At the r²SCAN level, Zn substituting for Ta in amorphous Ru37Ta37N26 (averaged over sites) (remark: a learned potential made the glass) shows a net atomic charge of Zn from Bader analysis of 0.40 e, a Zn Bader volume of 12.2 Å3, a magnetic moment of the zinc atom, m(Zn) of 0 μ_B and a NN distance around Zn of 2.17 angstrom.